DFT results

crystal	symmetry	functional	atomic volume [Å³/atom]
Sb4GaN4As	I-4m2	SCAN	18